Calculated properties

| crystal | system | theory | remark | result |
|---|---|---|---|---|
| amorphous oxide with a metal composition of In:Ga:Zn = 2:1:3 | O atom (of a hydroxyl; neighbours Ga at 1.98 Å (which has 4 O), Zn at 2.25 Å (5 O), In at 2.29 Å (6 O); H at 0.975 Å; 0.97 Å from the defect) at interstitial H (charge +1; as a hydroxyl; nearest metals Ga at 2.4 Å, Zn at 2.6 Å, Zn at 2.7 Å, In at 2.7 Å and Ga at 3.0 Å), 1 eV line broadening, absolute energy scale set by the measured peak of ZnO | r2SCAN with half a core hole | such values missed their lab check; a learned potential made the glass | E_onset (O K-edge, σ = 0.25 Mb) 534.21 eV; absorption-weighted mean photon energy ⟨E⟩ at the O K edge from 528 to 548 eV 539.92 eV; location of the 1st of 2 maxima in the O K-edge absorption cross-section 536.7 eV; O K-edge NEXAFS peak energy (2nd peak out of 2) 539.0 eV |
| non-crystalline Ga-Zn oxide of metal composition Ga:Zn = 5:1 | O atom (of a hydroxyl; neighbours Ga at 1.87 Å (which has 4 O), Ga at 2.19 Å (5 O); H at 0.972 Å; 0.97 Å from the defect) at interstitial H (charge +1; as a hydroxyl; nearest metals Ga at 2.3 Å, Ga at 2.8 Å, Ga at 2.9 Å, Zn at 2.9 Å and Ga at 3.1 Å), 1 eV line broadening, absolute energy scale set by the measured peak of ZnO | r2SCAN with half a core hole | such values missed their lab check; a learned potential made the glass | E_onset (O K-edge, σ = 0.25 Mb) 533.96 eV; absorption-weighted mean photon energy ⟨E⟩ at the O K edge from 528 to 548 eV 539.92 eV; location of the 1st of 2 maxima in the O K-edge absorption cross-section 536.8 eV; O K-edge NEXAFS peak energy (2nd peak out of 2) 540.6 eV |
| non-crystalline In-Ga oxide of metal composition In:Ga = 1:5 | O atom (neighbours Ga at 1.84 Å (which has 4 O), Ga at 1.85 Å (4 O), Ga at 1.97 Å (5 O)), quenched sample no. 1, free of defects, convolved with a 1 eV broadening function, energies calibrated on the observed peak of ZnO | r2SCAN with a full core hole | such values missed their lab check; a learned potential made the glass | E_onset (O K-edge, σ = 0.25 Mb) 532.95 eV; absorption-weighted mean photon energy ⟨E⟩ at the O K edge from 528 to 548 eV 539.01 eV; location of the 1st of 2 maxima in the O K-edge absorption cross-section 535.1 eV; O K-edge NEXAFS peak energy (2nd peak out of 2) 540.1 eV |
| amorphous oxide with a metal composition of In:Ga:Zn = 2:3:1 | O atom (neighbours In at 2.05 Å (which has 5 O), In at 2.08 Å (6 O), In at 2.13 Å (6 O)), quenched sample no. 5, free of defects, convolved with a 1 eV broadening function, energies calibrated on the observed peak of ZnO | LAK with a full core hole on r2SCAN geometries | such values missed their lab check; a learned potential made the glass | E_onset (O K-edge, σ = 0.25 Mb) 531.15 eV; absorption-weighted mean photon energy ⟨E⟩ at the O K edge from 528 to 548 eV 538.28 eV; location of the 1st of 3 maxima in the O K-edge absorption cross-section 532.7 eV; O K-edge NEXAFS peak energy (2nd peak out of 3) 537.1 eV; O K-edge photoabsorption peak location (no. 3 of 3) 542.6 eV |
| amorphous oxide with a metal composition of In:Ga:Zn = 4:1:1 | O atom (neighbours In at 2.07 Å (which has 5 O), In at 2.14 Å (4 O), In at 2.20 Å (6 O); 2.36 Å from the defect) at an O vacancy (charge +2; the missing O was bonded to 4 In; nearest metals In at 2.2 Å, In at 2.5 Å, In at 2.5 Å, In at 2.6 Å and In at 3.1 Å), 1 eV line broadening, absolute energy scale set by the measured peak of ZnO | r2SCAN with half a core hole | such values missed their lab check; a learned potential made the glass | E_onset (O K-edge, σ = 0.25 Mb) 530.97 eV; absorption-weighted mean photon energy ⟨E⟩ at the O K edge from 528 to 548 eV 538.13 eV; location of the 1st of 3 maxima in the O K-edge absorption cross-section 533.8 eV; O K-edge NEXAFS peak energy (2nd peak out of 3) 536.4 eV; O K-edge photoabsorption peak location (no. 3 of 3) 538.7 eV |
| amorphous oxide with a metal composition of In:Ga:Zn = 1:3:2 | O atom (neighbours Zn at 1.92 Å (which has 4 O), Zn at 2.03 Å (4 O), In at 2.05 Å (4 O)), quenched sample no. 7, free of defects, convolved with a 1 eV broadening function, energies calibrated on the observed peak of ZnO | LAK with a full core hole on r2SCAN geometries | such values missed their lab check; a learned potential made the glass | E_onset (O K-edge, σ = 0.25 Mb) 531.23 eV; absorption-weighted mean photon energy ⟨E⟩ at the O K edge from 528 to 548 eV 538.08 eV; location of the 1st of 2 maxima in the O K-edge absorption cross-section 534.0 eV; O K-edge NEXAFS peak energy (2nd peak out of 2) 537.7 eV |
| amorphous oxide with a metal composition of In:Ga:Zn = 2:1:1 | O atom (of a hydroxyl; neighbours In at 2.20 Å (which has 5 O), Zn at 2.27 Å (4 O), In at 2.49 Å (6 O); H at 0.977 Å; 0.98 Å from the defect) at interstitial H (charge +1; as a hydroxyl; nearest metals Zn at 2.6 Å, In at 2.6 Å, In at 2.6 Å, Zn at 3.0 Å and Ga at 3.0 Å), 1 eV line broadening, absolute energy scale set by the measured peak of ZnO | r2SCAN with a full core hole | such values missed their lab check; a learned potential made the glass | E_onset (O K-edge, σ = 0.25 Mb) 532.72 eV; absorption-weighted mean photon energy ⟨E⟩ at the O K edge from 528 to 548 eV 538.77 eV; location of the 1st of 2 maxima in the O K-edge absorption cross-section 535.5 eV; O K-edge NEXAFS peak energy (2nd peak out of 2) 537.9 eV |
| amorphous oxide with a metal composition of In:Ga:Zn = 3:1:1 | O atom (neighbours Zn at 1.99 Å (which has 4 O), In at 2.15 Å (5 O), In at 2.15 Å (5 O), In at 2.17 Å (6 O); 2.56 Å from the defect) at an O vacancy (charge 0; the missing O was bonded to 4 In; nearest metals In at 1.8 Å, In at 2.1 Å, In at 2.4 Å, In at 2.6 Å and In at 3.8 Å), 1 eV line broadening, absolute energy scale set by the measured peak of ZnO | r2SCAN with a full core hole | such values missed their lab check; a learned potential made the glass | E_onset (O K-edge, σ = 0.25 Mb) 531.44 eV; absorption-weighted mean photon energy ⟨E⟩ at the O K edge from 528 to 548 eV 538.38 eV; location of the 1st of 4 maxima in the O K-edge absorption cross-section 532.9 eV; O K-edge NEXAFS peak energy (2nd peak out of 4) 534.8 eV; O K-edge photoabsorption peak location (no. 3 of 4) 537.8 eV; energy of the 4th of 4 peaks in the oxygen K-edge X-ray absorption spectrum 545.5 eV |
| amorphous oxide with a metal composition of In:Ga:Zn = 1:1:2 | O atom (neighbours Ga at 1.84 Å (which has 4 O), Ga at 1.88 Å (4 O), Zn at 2.06 Å (4 O), Zn at 2.44 Å (4 O)), quenched sample no. 5, free of defects, convolved with a 1 eV broadening function, energies calibrated on the observed peak of ZnO | r2SCAN with a full core hole | such values missed their lab check; a learned potential made the glass | E_onset (O K-edge, σ = 0.25 Mb) 532.99 eV; absorption-weighted mean photon energy ⟨E⟩ at the O K edge from 528 to 548 eV 538.47 eV; photon energy hν of the single maximum in the O K-edge photoabsorption cross-section 535.2 eV |
| non-crystalline In-Zn oxide of metal composition In:Zn = 1:5 | O atom (neighbours Zn at 1.90 Å (which has 4 O), Zn at 1.93 Å (4 O), Zn at 1.95 Å (4 O), Zn at 1.97 Å (4 O)), quenched sample no. 5, free of defects, convolved with a 1 eV broadening function, energies calibrated on the observed peak of ZnO | r2SCAN with half a core hole | such values missed their lab check; a learned potential made the glass | E_onset (O K-edge, σ = 0.25 Mb) 532.28 eV; absorption-weighted mean photon energy ⟨E⟩ at the O K edge from 528 to 548 eV 539.43 eV; location of the 1st of 3 maxima in the O K-edge absorption cross-section 537.1 eV; O K-edge NEXAFS peak energy (2nd peak out of 3) 543.5 eV; O K-edge photoabsorption peak location (no. 3 of 3) 546.8 eV |
| non-crystalline In-Zn oxide of metal composition In:Zn = 1:1 | O atom (neighbours Zn at 1.92 Å (which has 4 O), In at 2.09 Å (6 O), In at 2.13 Å (5 O)), quenched sample no. 7, free of defects, convolved with a 1 eV broadening function, energies calibrated on the observed peak of ZnO | r2SCAN with a full core hole | such values missed their lab check; a learned potential made the glass | E_onset (O K-edge, σ = 0.25 Mb) 531.22 eV; absorption-weighted mean photon energy ⟨E⟩ at the O K edge from 528 to 548 eV 538.43 eV; location of the 1st of 4 maxima in the O K-edge absorption cross-section 533.1 eV; O K-edge NEXAFS peak energy (2nd peak out of 4) 536.3 eV; O K-edge photoabsorption peak location (no. 3 of 4) 538.1 eV; energy of the 4th of 4 peaks in the oxygen K-edge X-ray absorption spectrum 543.4 eV |
| amorphous InGaZnO4 generated with a cooling rate of 270 K/ps | hydroxyl's O at interstitial H (charge +1) | r2SCAN with half a core hole | such values missed their lab check; a learned potential made the glass; some sites include a lasting rearrangement of the glass | ⟨E_onset⟩ of the O K edge (mean of 36 sites, σ_abs = 0.25 Mb, broadening 1 eV, aligned to exp. ZnO peak) 533.62 eV; lower end of the range of oxygen K-edge onsets across 36 sites (defined at 0.25 Mb, 1 eV spectral broadening, energy axis calibrated with the measured ZnO peak) 532.58 eV; 36-site maximum of the O K-shell photoabsorption threshold E_th (0.25 Mb crossing, 1 eV smearing, calibrated to the experimental ZnO peak position) 534.59 eV; standard deviation (1σ) of the O K-edge absorption onset over 36 sites 0.52 eV; ⟨E_onset⟩ of O K-edge XAS over the 7 sites bound to 2 In and 1 Zn (σ = 0.25 Mb, 1 eV smearing, energy scale set by the measured ZnO peak) 533.14 eV; ⟨E_onset⟩ of O K-edge XAS over the 4 sites bound to 1 In and 1 Ga (σ = 0.25 Mb, 1 eV smearing, energy scale set by the measured ZnO peak) 533.75 eV |